Computed values

formula & space group & theory & unit-cell edge length a [Å] & b-axis lattice constant [Å] & lattice constant c [Å] \\
\hline
IrAg$_{2}$Zn$_{5}$ & C2/m & DFT (r2SCAN) & 5.631 & 5.631 & 7.870 \\